Calculations on tetragonal Mg2ZrAu (space group I4/mmm, #139) with r²SCAN yield an E_f of -0.33 eV atom⁻¹.

Calculations on Ca6SnSiO2 (space group P4/mmm) with GGA-PBEsol yield a VRH shear modulus G of 51.40 GPa, a Young's modulus (Voigt–Reuss–Hill average) of 121.0 GPa, an elastic stiffness constant C11 of 132.8 GPa, an elastic stiffness constant C12 of 24.99 GPa, an elastic stiffness constant C13 of 29.73 GPa and an elastic stiffness constant C33 of 128.3 GPa.

Calculations on monoclinic VSn2S4Se2 (space group Cm, #8) (magnetic moments reversed on every other (001) plane) with rVV10 yield a density of 4.487 g/cm³ and a ⟨dNN⟩ of 2.518 Å.

Calculations on CdAt2 (space group I-42d) with PET-MAD-S 1.6 (machine-learned potential) (remark: doubtful: it relaxed to a cell whose proportions differ from the given one's by over 8%) yield a volume per atom of 43.7 Å³/atom.

With HSE06+D3, we obtain for monoclinic H3PS4 (space group Cm, #8) a theoretical band gap Eg of 4.05 eV.

Calculations on FeNiSi (space group P63/mmc) with GGA-PBEsol (remark: without LO-TO splitting) yield an ω_max(Γ) of 400 cm-1.

With HSE06, we obtain for orthorhombic SrCaSiO4 (space group Cmcm, #63) a theoretical direct gap Eg,dir of 5.957 eV.

Calculations on double perovskite NaBa2O6I with GGA-PBEsol yield a volume per atom of 14.3 Å³/atom.